Computed values

Formula, Space group, Functional, "Optical dielectric constant (real part, 633 nm)", Imaginary part of the relative permittivity at 633 nm
CeTcPH, "P4/nmm, no. 129", r2SCAN meta-GGA, 1.9, 15
Ca3Ni6PtC2, R-3m, r2SCAN meta-GGA, -0.16, 19
La2NiRh2Si3, "Amm2, no. 38", r2SCAN meta-GGA, 2.2, 15
Zr2IrSi2, "Immm, no. 71", r2SCAN meta-GGA, 2.5, 18
Dy3Cu4Ge4, "Immm, no. 71", r2SCAN meta-GGA, 6.1, 18
Ca4ScSn3, "I4/mcm, no. 140", r2SCAN meta-GGA, 11, 18
CrRh3S4, P-43m, r2SCAN meta-GGA, 10, 20
Mg10In6Ga, "P-31m, no. 162", r2SCAN meta-GGA, -28, 18